Simulation summary

Within HSE06, an Al atom occupying a Cd lattice site (Al_{Cd}) in Cu₂CdO₄ (I4₁/a) (1 in 4) is found to have a substitution energy of -2.79 eV.
Within BEEF-vdW, a Bi atom occupying an As lattice site (Bi_{As}) in Co₄AsSb₃ (Pmm2) (1 in 4) (remark: doubtful: it includes the strain energy of another functional's geometry) is found to have a substitution energy of 0.82 eV.
The (010) surface of La2InGe (Amm2) (13.9 Å film) was studied in PBEsol, where its vacuum work function equals 3.12 eV.
An As atom occupying a S lattice site (As_{S}) (site 2 of 4) in wurtzite-kesterite Ag₂ZnSiS₄ (1 in 16) was studied in r2SCAN, where its lattice parameter a equals 6.479 Å, its lattice constant b equals 6.517 Å, its c-axis length equals 10.26 Å, its avg. dopant–NN distance (4 neighbors) equals 2.468 Å and its ΔV_atom/V_atom equals 0.787 %.
Within HSE06, a Pt atom occupying a Ge lattice site (Pt_{Ge}) in L12 Ni₃Ge (1 in 8) is found to have a mean density of states in a window of roughly ±0.4 eV centred on E_F of 0.604 states/eV per atom.
Within r2SCAN, a Ti atom occupying an Y lattice site (Ti_{Y}) in YPtPdIn (P6₃mc) (1 in 8) is found to have a mean density of states in a window of roughly ±0.4 eV centred on E_F of 0.540 states/eV per atom.
Within HSE06, a (0001) thin film of Mg₄PdAu₂ (about 15 Å thick (on the ordered crystal's own axes), with Al for the outermost Mg) is found to have a vacuum work function of 4.39 eV.
Nb₃As₂P (Imm2) was studied in HSE06 (remark: doubtful: it includes the strain energy of another functional's geometry), where its formation energy from the elements equals -0.97 eV atom⁻¹.